Cu3CaYS4 [P-43m] | DFT-r2SCAN | conduction-band effective mass 0.28 m₀
CuZnGaS3 [Cm] | DFT-PBEsol | conduction-band effective mass 0.13 m₀